Simulation summary

| compound | symmetry | theory | result |
|---|---|---|---|
| Zn2PN3 | Cmc21 | r2SCAN | electrons per atom (filled shells, Zn 3d) 10; band centre from the valence band top (filled shells, Zn 3d) -5.58 eV; electrons per atom (filled shells, P 3p) 1.4; band centre from the valence band top (filled shells, P 3p) -6.54 eV; electrons per atom (filled shells, N 2p) 4.6; band centre from the valence band top (filled shells, N 2p) -3.85 eV |
| YAgSnSe3 | Cmcm | r2SCAN | electrons per atom (filled shells, Se 4p) 4.7; band centre from the valence band top (filled shells, Se 4p) -2.45 eV |
| RhPdPt | P3m1 | r2SCAN | electrons per atom (filled shells, Rh 4d) 8.1; band centre from the Fermi level (filled shells, Rh 4d) -2.72 eV; electrons per atom (filled shells, Pd 4d) 9.2; band centre from the Fermi level (filled shells, Pd 4d) -2.91 eV; electrons per atom (filled shells, Pt 5d) 8.9; band centre from the Fermi level (filled shells, Pt 5d) -3.54 eV |
| Mg2ScTaN4 | P2/m | r2SCAN | electrons per atom (filled shells, Sc 3d) 1.4; band centre from the valence band top (filled shells, Sc 3d) -2.84 eV; electrons per atom (filled shells, Ta 5d) 2.7; band centre from the valence band top (filled shells, Ta 5d) -4.05 eV; electrons per atom (filled shells, N 2p) 4.5; band centre from the valence band top (filled shells, N 2p) -2.76 eV |
| Sc3Ru | Cmcm | r2SCAN | electrons per atom (filled shells, Sc 3d) 1.8; band centre from the Fermi level (filled shells, Sc 3d) -1.61 eV; electrons per atom (filled shells, Ru 4d) 7.6; band centre from the Fermi level (filled shells, Ru 4d) -2.38 eV |
| Sc4Ag2ZnGa | R-3m | r2SCAN | electrons per atom (filled shells, Ga 4s) 1.3; band centre from the Fermi level (filled shells, Ga 4s) -6.45 eV; electrons per atom (filled shells, Ga 4p) 3.0; band centre from the Fermi level (filled shells, Ga 4p) -2.11 eV |
| V4CrGa4 | I4/mmm | r2SCAN | electrons per atom (filled shells, V 3d) 4.0; band centre from the Fermi level (filled shells, V 3d) -1.70 eV; electrons per atom (filled shells, Cr 3d) 5.1; band centre from the Fermi level (filled shells, Cr 3d) -1.94 eV; electrons per atom (filled shells, Ga 4s) 1.1; band centre from the Fermi level (filled shells, Ga 4s) -7.10 eV |
| Ti2Mn3Fe | R-3m | r2SCAN | electrons per atom (filled shells, Ti 3d) 2.9; band centre from the Fermi level (filled shells, Ti 3d) -1.73 eV; electrons per atom (filled shells, Mn 3d) 5.9; band centre from the Fermi level (filled shells, Mn 3d) -1.94 eV; electrons per atom (filled shells, Fe 3d) 6.9; band centre from the Fermi level (filled shells, Fe 3d) -2.15 eV |
| Cs2CdZrS4 | Fddd | r2SCAN+rVV10 | electrons per atom (filled shells, Cs 5p) 6.0; band centre from the valence band top (filled shells, Cs 5p) -7.30 eV; electrons per atom (filled shells, Cd 4d) 10; band centre from the valence band top (filled shells, Cd 4d) -7.39 eV; electrons per atom (filled shells, Zr 4d) 2.9; electrons per atom (filled shells, S 3p) 4.9 |
| ICl | P21/c | r2SCAN+rVV10 | electrons per atom (filled shells, I 5p) 4.6; band centre from the valence band top (filled shells, I 5p) -2.25 eV; electrons per atom (filled shells, Cl 3p) 5.3; band centre from the valence band top (filled shells, Cl 3p) -2.51 eV |
| barite-type BaSeO4 | - | r2SCAN | electrons per atom (filled shells, Ba 5p) 6.0; band centre from the valence band top (filled shells, Ba 5p) -9.76 eV; electrons per atom (filled shells, Se 4p) 1.4; band centre from the valence band top (filled shells, Se 4p) -4.84 eV; electrons per atom (filled shells, O 2p) 5.0; band centre from the valence band top (filled shells, O 2p) -1.81 eV |
| C10H12F6NO2P | P-1 | r2SCAN+rVV10 | electrons per atom (filled shells, O 2p) 4.9; band centre from the valence band top (filled shells, O 2p) -4.76 eV; electrons per atom (filled shells, N 2p) 2.9; band centre from the valence band top (filled shells, N 2p) -6.64 eV; electrons per atom (filled shells, F 2p) 5.6; band centre from the valence band top (filled shells, F 2p) -5.27 eV |
| PbCdAs2O7 | P-1 | r2SCAN | electrons per atom (filled shells, Pb 6s) 1.9; band centre from the valence band top (filled shells, Pb 6s) -4.75 eV; electrons per atom (filled shells, Pb 6p) 0.8; band centre from the valence band top (filled shells, Pb 6p) -2.93 eV; electrons per atom (filled shells, Cd 4d) 9.9; band centre from the valence band top (filled shells, Cd 4d) -6.05 eV |
| ZrRhIn2 | Cmcm | r2SCAN | electrons per atom (filled shells, Zr 4d) 2.9; band centre from the Fermi level (filled shells, Zr 4d) -2.26 eV; electrons per atom (filled shells, Rh 4d) 8.4; band centre from the Fermi level (filled shells, Rh 4d) -2.80 eV; electrons per atom (filled shells, In 5s) 1.1; band centre from the Fermi level (filled shells, In 5s) -6.21 eV |
| Y6InSe3S2 | C2/m | r2SCAN | electrons per atom (filled shells, Y 4d) 2.1; electrons per atom (filled shells, In 5s) 1.2; band centre from the Fermi level (filled shells, In 5s) -5.72 eV; electrons per atom (filled shells, In 5p) 2.5; band centre from the Fermi level (filled shells, In 5p) -1.40 eV; electrons per atom (filled shells, Se 4p) 4.6 |
| Sr3GeO5 | I4cm | r2SCAN | electrons per atom (filled shells, Ge 4s) 0.5; band centre from the valence band top (filled shells, Ge 4s) -7.41 eV; electrons per atom (filled shells, Ge 4p) 1.0; band centre from the valence band top (filled shells, Ge 4p) -4.69 eV; electrons per atom (filled shells, O 2p) 5.2; band centre from the valence band top (filled shells, O 2p) -2.56 eV |
| Zr3Pd3Zn2 | P6_3/mcm | r2SCAN | electrons per atom (filled shells, Zr 4d) 3.0; band centre from the Fermi level (filled shells, Zr 4d) -2.06 eV; electrons per atom (filled shells, Pd 4d) 9.2; band centre from the Fermi level (filled shells, Pd 4d) -3.82 eV; electrons per atom (filled shells, Zn 3d) 10; band centre from the Fermi level (filled shells, Zn 3d) -7.20 eV |
| Sr6Pd2PtN | P2_1/c | r2SCAN | electrons per atom (filled shells, Pd 4d) 9.8; band centre from the Fermi level (filled shells, Pd 4d) -2.55 eV; electrons per atom (filled shells, Pt 5d) 9.6; band centre from the Fermi level (filled shells, Pt 5d) -2.77 eV; electrons per atom (filled shells, N 2p) 4.8; band centre from the Fermi level (filled shells, N 2p) -1.83 eV |
| SrIr3 | R-3m | r2SCAN | electrons per atom (filled shells, Ir 5d) 8.0; band centre from the Fermi level (filled shells, Ir 5d) -2.75 eV |
| C11H14N2OS | P-1 | r2SCAN+rVV10 | electrons per atom (filled shells, C 2p) 2.7; band centre from the valence band top (filled shells, C 2p) -4.75 eV; electrons per atom (filled shells, H 1s) 0.6; band centre from the valence band top (filled shells, H 1s) -5.32 eV; electrons per atom (filled shells, O 2p) 4.6; band centre from the valence band top (filled shells, O 2p) -3.72 eV |
| Sr2Pd4Zn3Sn | P-4m2 | r2SCAN | electrons per atom (filled shells, Pd 4d) 9.6; band centre from the Fermi level (filled shells, Pd 4d) -3.09 eV; electrons per atom (filled shells, Zn 3d) 10; band centre from the Fermi level (filled shells, Zn 3d) -7.26 eV; electrons per atom (filled shells, Sn 5s) 1.6; band centre from the Fermi level (filled shells, Sn 5s) -7.51 eV |
| Ni6GaTe2 | I4mm | r2SCAN | electrons per atom (filled shells, Ni 3d) 8.9; band centre from the Fermi level (filled shells, Ni 3d) -1.86 eV; electrons per atom (filled shells, Ga 4s) 1.3; band centre from the Fermi level (filled shells, Ga 4s) -7.70 eV; electrons per atom (filled shells, Ga 4p) 2.6; band centre from the Fermi level (filled shells, Ga 4p) -4.12 eV |
| KNa2AgCl4 | Cmcm | r2SCAN+rVV10 | electrons per atom (filled shells, K 3p) 6.0; band centre from the valence band top (filled shells, K 3p) -12.09 eV; electrons per atom (filled shells, Ag 4d) 9.9; band centre from the valence band top (filled shells, Ag 4d) -1.81 eV; electrons per atom (filled shells, Cl 3p) 5.7; band centre from the valence band top (filled shells, Cl 3p) -1.91 eV |
| LaYW2C3 | Cm | r2SCAN | electrons per atom (filled shells, C 2p) 3.2; band centre from the Fermi level (filled shells, C 2p) -3.58 eV |
| MgIn2O4 | Cm | r2SCAN | electrons per atom (filled shells, In 5s) 0.6; band centre from the valence band top (filled shells, In 5s) -4.52 eV; electrons per atom (filled shells, In 5p) 0.7; band centre from the valence band top (filled shells, In 5p) -2.79 eV; electrons per atom (filled shells, O 2p) 5.1; band centre from the valence band top (filled shells, O 2p) -1.86 eV |
| Mg3FePd12 | P4/mmm | r2SCAN | electrons per atom (filled shells, Fe 3d) 6.3; band centre from the Fermi level (filled shells, Fe 3d) -3.99 eV; electrons per atom (filled shells, Pd 4d) 9.4; band centre from the Fermi level (filled shells, Pd 4d) -2.65 eV |
| Sc3CoGa | Fmmm | r2SCAN | electrons per atom (filled shells, Ga 4p) 2.7; band centre from the Fermi level (filled shells, Ga 4p) -2.47 eV |
| Ba2Au3AlGe4 | P-4m2 | r2SCAN | electrons per atom (filled shells, Ba 5p) 6.0; band centre from the Fermi level (filled shells, Ba 5p) -13.49 eV; electrons per atom (filled shells, Au 5d) 9.6; band centre from the Fermi level (filled shells, Au 5d) -5.04 eV; electrons per atom (filled shells, Al 3p) 2.1; band centre from the Fermi level (filled shells, Al 3p) -4.32 eV |
| C18H22CuN4O6 | P-1 | r2SCAN+rVV10 | electrons per atom (filled shells, C 2p) 2.7; band centre from the valence band top (filled shells, C 2p) -5.53 eV; electrons per atom (filled shells, O 2p) 4.7; band centre from the valence band top (filled shells, O 2p) -3.62 eV |
| Ac(BH4)3 | Fm-3c | r2SCAN | electrons per atom (filled shells, Ac 6d) 1.3; band centre from the valence band top (filled shells, Ac 6d) -1.96 eV; electrons per atom (filled shells, Ac 5f) 0.4; band centre from the valence band top (filled shells, Ac 5f) -1.06 eV; electrons per atom (filled shells, B 2p) 2.7; band centre from the valence band top (filled shells, B 2p) -0.78 eV |
| La4AgSn8 | Pmm2 | r2SCAN | electrons per atom (filled shells, La 5d) 2.2; band centre from the Fermi level (filled shells, La 5d) -1.89 eV; electrons per atom (filled shells, La 4f) 0.1; band centre from the Fermi level (filled shells, La 4f) -1.32 eV; electrons per atom (filled shells, Ag 4d) 9.7; band centre from the Fermi level (filled shells, Ag 4d) -5.46 eV |
| La2RhPt3Ge4 | P-4m2 | r2SCAN | electrons per atom (filled shells, La 5d) 2.1; band centre from the Fermi level (filled shells, La 5d) -2.87 eV; electrons per atom (filled shells, La 4f) 0.2; band centre from the Fermi level (filled shells, La 4f) -2.22 eV; electrons per atom (filled shells, Rh 4d) 8.4; band centre from the Fermi level (filled shells, Rh 4d) -2.72 eV |